First-principles data

[r2SCAN+rVV10] hexagonal RaTaSe3 [P63/mmc, #194]: magnetic moment per atom = 0.00 Bohr magnetons per atom